Within r2SCAN, a sheet of SnSeTe is found to have an electronic DOS in a window of about ±0.2 eV centered on the Fermi energy of 0.495 states/eV per atom.

Within PBEsol, PbBi2RuO6 [Pmm2] (at 8 GPa) is found to have an electronic DOS in a window of about ±0.2 eV centered on the Fermi energy of 0.311 states/eV per atom.

PdPtSbBi [P3m1] was studied in PBE, where its electronic DOS in a window of about ±0.2 eV centered on the Fermi energy equals 0.555 states/eV per atom and its average v_F equals 7.007 10⁵ m/s.

ZnHgCuCr [P4mm] (at 8 GPa) was studied in PBE, where its electronic DOS in a window of about ±0.2 eV centered on the Fermi energy equals 0.472 states/eV per atom, its average v_F equals 5.309 10⁵ m/s, its spin polarization ratio near the Fermi energy equals -18.17 % and its maximum local spin moment equals 2.994 μB.

Ni2Zr3CoSi3 [P3m1] was studied in vdW-DF-C09, where its electronic DOS in a window of about ±0.2 eV centered on the Fermi energy equals 0.562 states/eV per atom.

AlCr2B2 MAB phase (+1% biaxial strain in the (100) plane) was studied in r2SCAN, where its electronic DOS in a window of about ±0.2 eV centered on the Fermi energy equals 0.519 states/eV per atom, its strain energy per atom equals 3.043 meV atom⁻¹ and its average in-plane stress (σ_xx + σ_yy)/2 (tensile > 0) equals 5.232 GPa.

Within PW91, WP2 [Cmc21] (-2.4% uniaxial strain along [100]) is found to have an electronic DOS in a window of about ±0.2 eV centered on the Fermi energy of 0.161 states/eV per atom.

GaCuTe2 [P4/mmm] was studied in PBEsol, where its electronic DOS in a window of about ±0.2 eV centered on the Fermi energy equals 0.455 states/eV per atom, its average v_F equals 7.802 10⁵ m/s and its total-energy difference E − E_I-42d equals 166.9 meV atom⁻¹.

YSbTeSe [R3m] was studied in WC, where its electronic DOS in a window of about ±0.2 eV centered on the Fermi energy equals 0.486 states/eV per atom and its average v_F equals 4.409 10⁵ m/s.

Within LDA, Ga2Ta3 [P4/mbm] is found to have an electronic DOS in a window of about ±0.2 eV centered on the Fermi energy of 0.342 states/eV per atom.

Within PBEsol, SnHg2Se2Te [I4/mmm] is found to have an electronic DOS in a window of about ±0.2 eV centered on the Fermi energy of 0.296 states/eV per atom.

AuLi2Sb [F-43m] was studied in revPBE, where its electronic DOS in a window of about ±0.2 eV centered on the Fermi energy equals 0.072 states/eV per atom.